Formula; Symmetry; Case; Method; Remark; E_surf [J/m2]
BeNi₃Sc₂; P6₃/mmc, #194; (101̄3) face, NM calculation; r²SCAN; -; 1.94
YRh3; P63/mmc; (10-10) surface; r²SCAN; -; 1.95
γ''-Ni₃Nb; -; (001) face, NM calculation; r²SCAN; -; 2.61
RuAsTe; P21/c; (001) surface; r²SCAN; -; 1.12
W3B; Cmcm; (011) surface; r²SCAN; -; 3.30
rubidium disulfide; P6̄2m, #189; (112̄0) face; r2SCAN+rVV10; -; 0.30
Zr₅Mg₂O₁₂; P1̄, #2; (104̄) face; r²SCAN; -; 1.15
Y4CN; C2/m; (201) surface; r²SCAN; -; 1.13
TaRu3; Pm-3m; (111) surface; r²SCAN; -; 2.50
Sc2TeS2; Immm; (011) surface; r²SCAN; -; 0.38
Mo₇Zr; Im3̄m, #229; (111) face; r²SCAN; -; 2.96
Ru₂B₃; P6₃/mmc, #194; (202̄1) face; r²SCAN; -; 2.82
Sr₃GeO₅; I4cm, #108; (301) face; r²SCAN; may be polar; 1.06
GaInCu₂O₄; P3̄m1, #164; (101̄0) face; r²SCAN; -; 0.68
Pb2TeSe; R-3m; (21-34) surface; r²SCAN; -; 0.27
LiClO4; Cmcm; (100) surface; r2SCAN+rVV10; -; 0.36
SrIrIn2; Cmcm; (170) surface; r²SCAN; -; 0.85
In₂ZnSiN₄; I4̄2m, #121; (110) face; r²SCAN; -; 1.84
Pr2Pd4P3; I-4m2; (001) surface; r²SCAN; -; 1.33
NiCa₂TeO₆; P2₁/c, #14; (011) face; r2SCAN+U; -; 1.27
Pr₂GeAs; Cmcm, #63; (111) face; r²SCAN; perhaps lowered by a distortion; 0.75
dinickel germanide; P6₃/mmc, #194; (0001) face, NM calculation; r²SCAN; -; 1.47
Al₄NiCa₂Ge₂; I4/mmm, #139; (001) face, NM calculation; r²SCAN; -; 0.45
calcium bismuth tantalate; I4/mmm, #139; (103) face; r²SCAN; perhaps lowered by a distortion; 1.04
Al₂Au₁₀Ca; Fmmm, #69; (011) face; r²SCAN; -; 0.85
Li4Ca3Si2N6; C2/m; (001) surface; r²SCAN; may be polar; 1.43
Cu₃IrMg₂; R3̄m, #166; (101̄1) face; r²SCAN; -; 1.52
LaCo3Ga2; P6/mmm; (20-21) surface; r²SCAN; -; 1.38
V₃Ti₄; P2₁/m, #11; (302̄) face; r²SCAN; -; 2.10
SiTeS; Ima2; (010) surface; r2SCAN+rVV10; -; 0.13
zinc silicate-II; -; (101) face; r²SCAN; -; 1.15
Zr₄N₅; C2/m, #12; (101) face; r²SCAN; -; 1.41